HSE06-D3(BJ)//r2SCAN+rVV10 run on clean Si(001)-2x1, one subsurface C just under the site, reaction SiH3CH3(g) → SiH2CH3* + H* (dissociative adsorption) at the two atoms of one dimer (bare Si and bare Si), slab model with a 2.36 nm² lateral cell (remark: not checked against measurements) finished: adsorption energy before reaction (negative if bound) = -0.76 eV, product energy referenced to the separated reactants = -2.61 eV
RPBE//r2SCAN+rVV10 run on α-cristobalite SiO2(101) with 4.9 F per nm², ligand transfer F* + Al(CH3)3 → CH3* + AlF(CH3)2, which hands CH3 to a top Si atom (originally bonded to 3 O and 1 F), 1.63 nm² cell (remark: not checked against measurements) finished: adsorption energy before reaction (negative if bound) = 0.17 eV, ΔE (separated reactants → separated products) = -0.71 eV, energy of reaction from the isolated reactants to the adsorbed products, without desorption = -0.52 eV, reaction energy of the product desorption step = -0.19 eV
RPBE//r2SCAN+rVV10 run on H-covered GaN(0001), reaction GaCl3(g) + H* → GaCl2* + HCl(g) (exchange with a surface group; the molecule's Cl atom bonds to the surface group's H atom, and the rest of the molecule stays on the surface) at a surface Ga atom, H on three top atoms in four, 1.05 nm² cell (remark: not checked against measurements) finished: adsorption energy before reaction (negative if bound) = -0.52 eV, energy of the separated products relative to the separated reactants = -0.26 eV, energy of reaction from isolated reactants to adsorbed products, before any product desorbs = -0.13 eV, E_des (product) = -0.14 eV
HSE06-D3(BJ)//r2SCAN+rVV10 run on Si(100)-(2×1), with one H on each dimer atom, etch step (*Si)2(*SiH)SiCl + HCl(g) → (*Si)(*SiH)SiCl2 + *SiH (HCl breaking the Si-Si back bond), 1.18 nm² cell (remark: not checked against measurements) finished: adsorption energy before reaction (negative if bound) = -0.24 eV
r2SCAN+rVV10 run on hydroxylated bixbyite Y2O3(111), with 3.1 bridging OH per nm², reaction OH* + aniline → NHPh* + H2O (surface group's replacement), 1.94 nm² cell (remark: not checked against measurements) finished: adsorption energy before reaction (negative if bound) = -1.44 eV, energy change from the separated reactants to the separated products, at the energetically preferred site found = 0.17 eV
r2SCAN+rVV10 run on bare germanium (001) wafer surface, 2×1 reconstructed, reaction Si2H6(g) → Si2H5* + H* (dissociative adsorption; Si2H5 goes to the Sn atom and H to the Ge atom) at neighbouring atoms of two dimers in one row (bare Ge and bare Sn), slab model with a 2.56 nm² lateral cell (remark: not checked against measurements) finished: adsorption energy before reaction (negative if bound) = -0.53 eV, product energy referenced to the separated reactants = -1.13 eV
RPBE//r2SCAN+rVV10 run on β-Si3N4(0001) surface with 6.0 NH2/nm² and 6.0 NH/nm², reaction N-H* + RuCp2 → N-Ru(C5H5)* + CpH (first ligand exchange), slab model with a 1.50 nm² lateral cell (remark: not checked against measurements) finished: adsorption energy before reaction (negative if bound) = 0.22 eV, energy of the separated products relative to the separated reactants = 2.67 eV, energy change from the separated reactants to the separated products, at the energetically preferred site found = 2.30 eV, energy of reaction from isolated reactants to adsorbed products, before any product desorbs = 3.09 eV, E_des (product) = -0.42 eV
rev-vdW-DF2//r2SCAN+rVV10 run on clean (111) surface of Cu, reaction MoO2Cl2 → MoO2Cl* + Cl* (dissociative adsorption), slab model with a 0.88 nm² lateral cell (remark: not checked against measurements) finished: adsorption energy before reaction (negative if bound) = -0.87 eV, product energy referenced to the separated reactants = -1.16 eV, reaction energy at the most stable site found, from separated reactants to product = -1.23 eV
RPBE//r2SCAN+rVV10 run on hydroxylated monoclinic HfO2(-111), with 2.3 terminal OH and 2.3 bridging OH per nm², reaction O-H* + Ru(EtCp)(dmpd) → O-Ru(EtCp)* + Hdmpd (first ligand exchange; dmpd = 2,4-dimethylpentadienyl), 1.31 nm² cell (remark: not checked against measurements) finished: adsorption energy before reaction (negative if bound) = 0.45 eV, energy of the separated products relative to the separated reactants = 1.46 eV, energy change from the separated reactants to the separated products, at the energetically preferred site found = 0.93 eV, energy of reaction from isolated reactants to adsorbed products, before any product desorbs = 1.36 eV, E_des (product) = 0.10 eV
ωB97M-V//r2SCAN+rVV10 run on CuCl(110), ligand transfer Cl* + H(Me2amd) → Me2amd* + HCl (Me2amd = N,N'-dimethylacetamidinate), which hands Me2amd to a top Cu atom (originally bonded to 3 Cl), 1.60 nm² cell (remark: not checked against measurements; the whole slab distorted, so it may not be the real surface) finished: adsorption energy before reaction (negative if bound) = -1.27 eV, energy of reaction from the isolated reactants to the adsorbed products, without desorption = 0.29 eV, reaction energy with the surface in its lowest-energy configuration found, separated reactants to separated products = 0.25 eV
r2SCAN+rVV10 run on clean w-ZnO(10-10), etch step CH2F2(g) → CH2F (on 1 O and 1 Zn) + F (on 1 Zn) (CH2F2 breaking its C-F bond), simulation box with 1.34 nm² in-plane area (remark: not checked against measurements) finished: reactant adsorption energy (negative if bound) = -0.72 eV, relative energy of the product (separated reactants = 0) = -1.63 eV
RPBE//r2SCAN+rVV10 run on otherwise H-covered Si(001)-2×1, reaction Ge2H6(g) → GeH3* + GeH3* (dissociative adsorption; GeH3 goes to the Si atom and GeH3 to the Sn atom) at the two atoms of one dimer (bare Si and bare Sn), 2.36 nm² cell (remark: not checked against measurements) finished: adsorption energy before reaction (negative if bound) = 0.17 eV, product energy referenced to the separated reactants = -1.34 eV
RPBE//r2SCAN+rVV10 run on bare (2×1) surface of three epitaxial Ge layers on Si(001), reaction Si2H6(g) → SiH3* + SiH3* (dissociative adsorption; the two halves go to the two atoms of one dimer) at whichever two nearby dimer atoms give the lowest path (bare Ge and bare Ge), slab model with a 2.36 nm² lateral cell (remark: not checked against measurements) finished: adsorption energy before reaction (negative if bound) = 0.23 eV, product energy referenced to the separated reactants = -0.96 eV
HSE06-D3(BJ)//r2SCAN+rVV10 run on H-covered GaP(001)-2×2, reaction PH3(g) + H* → PH2* + H2(g) (exchange with a surface group; the molecule's H atom bonds to the surface group's H atom, and the rest of the molecule stays on the surface) at a surface P atom, one H on each dimer, 1.18 nm² cell (remark: not checked against measurements) finished: adsorption energy before reaction (negative if bound) = -0.43 eV, energy of the separated products relative to the separated reactants = 0.35 eV, energy of reaction from isolated reactants to adsorbed products, before any product desorbs = 0.27 eV, E_des (product) = 0.08 eV
r2SCAN+rVV10 run on Cl-terminated Ge(001)-(2×1) except at the reaction site, reaction SiH2Cl2(g) → SiHCl2* + H* (dissociative adsorption) at the two atoms of one dimer (bare Ge and bare Ge), slab model with a 2.56 nm² lateral cell (remark: not checked against measurements) finished: adsorption energy before reaction (negative if bound) = -0.72 eV, product energy referenced to the separated reactants = -1.67 eV
r2SCAN+rVV10 run on monolayer MoS2, with one top S in 16 missing, etch step HF(g) → F (on 1 Mo) + H (on 2 Mo) (HF splitting its H-F bond, starting over Mo and S), simulation box with 1.40 nm² in-plane area (remark: not checked against measurements) finished: reactant adsorption energy (negative if bound) = -0.23 eV, relative energy of the product (separated reactants = 0) = -0.14 eV
r2SCAN+rVV10 run on hydroxylated hexagonal La2O3(0001) at a coverage of 10.0 OH per nm², reaction O-H* + ZrCp(NMe2)3 → O-Zr(C5H5)(NMe2)2* + HNMe2 (first ligand exchange), slab model with a 1.20 nm² lateral cell (remark: not checked against measurements) finished: adsorption energy before reaction (negative if bound) = -1.44 eV, energy of the separated products relative to the separated reactants = -1.36 eV, energy change from the separated reactants to the separated products, at the energetically preferred site found = -1.93 eV, energy of reaction from isolated reactants to adsorbed products, before any product desorbs = -1.89 eV, E_des (product) = 0.54 eV
r2SCAN+rVV10 run on clean (110) surface of W, reaction N2H4 → NHNH2* + H* (dissociative adsorption), slab model with a 1.13 nm² lateral cell (remark: not checked against measurements) finished: adsorption energy before reaction (negative if bound) = -2.04 eV, product energy referenced to the separated reactants = -3.48 eV
ωB97M-V//r2SCAN+rVV10 run on α-AlF3(01-12) plus one AlF3 unit, ligand transfer F* + AlH(CH3)2 → H* + AlF(CH3)2, which hands H to the added Al atom (originally bonded to 5 F), periodic surface cell, 1.92 nm² in area (remark: not checked against measurements) finished: adsorption energy before reaction (negative if bound) = -2.39 eV, ΔE (separated reactants → separated products) = -0.24 eV
RPBE//r2SCAN+rVV10 run on clean Ir(111) slab, etch step HCl(g) → Cl (on 1 Ir) + H (on 1 Ir) (HCl breaking its H-Cl bond), periodic surface cell, 1.02 nm² in area (remark: not checked against measurements) finished: adsorption energy before reaction (negative if bound) = 0.27 eV, energy of reaction, separated reactants to product = -0.42 eV
rev-vdW-DF2//r2SCAN+rVV10 run on fluorinated β-Ga2O3(010), with 2.9 terminal F and 8.7 bridging F per nm², etch step *GaF3 + HCl(g) → *GaF3-Cl + H (on 1 O) (HCl splitting its H-Cl bond), simulation box with 1.37 nm² in-plane area (remark: not checked against measurements; the surface is metastable, as it has a lower form) finished: reactant adsorption energy (negative if bound) = -0.62 eV, energy of the same dissociation (from the separated reactants to its lowest product found, which may be bonded otherwise than in the equation) = -0.90 eV
RPBE//r2SCAN+rVV10 run on bare (10-10)-oriented AlN substrate, etch step CH3Cl(g) → CH3 (on 1 Al and 1 N) + Cl (on 1 Al) (CH3Cl breaking its C-Cl bond), simulation box with 0.93 nm² in-plane area (remark: not checked against measurements) finished: reactant adsorption energy (negative if bound) = -0.39 eV, relative energy of the product (separated reactants = 0) = -1.83 eV
r2SCAN+rVV10 run on LaF3 surface with (0001) orientation, ligand transfer F* + In(CH3)3 → CH3* + InF(CH3)2, which hands CH3 to a top La atom (originally bonded to 9 F), periodic surface cell, 1.33 nm² in area (remark: not checked against measurements) finished: adsorption energy before reaction (negative if bound) = -1.07 eV, ΔE (separated reactants → separated products) = 1.66 eV
RPBE//r2SCAN+rVV10 run on Si(001)-(2×1):H with one As atom immediately below the reaction site, which is itself not part of the H coverage, reaction SiH2Cl2(g) → SiH2Cl* + Cl* (dissociative adsorption) at the two atoms of one dimer (bare Si and bare Si), slab model with a 2.36 nm² lateral cell (remark: not checked against measurements) finished: adsorption energy before reaction (negative if bound) = 0.24 eV, product energy referenced to the separated reactants = -0.79 eV
r2SCAN+rVV10 run on clean Si(001)-2x1, one subsurface P just under the site, reaction SiH2Cl2(g) → SiHCl2* + H* (dissociative adsorption) at the two atoms of one dimer (bare Si and bare Si), slab model with a 2.36 nm² lateral cell (remark: not checked against measurements) finished: adsorption energy before reaction (negative if bound) = -0.40 eV, product energy referenced to the separated reactants = -2.43 eV